Calculated properties

Task: estimate the r2SCAN with semicore states result for an O atom (bonded to 3 In and 1 Zn at 2.03 to 2.30 Å) in amorphous InGaZnO₄ quenched at 270 K/ps (pristine, quenched model 3) (remark: such values missed their lab check; a learned potential made the glass).
Answer: NQCC C_Q for ¹⁷O -1.57 MHz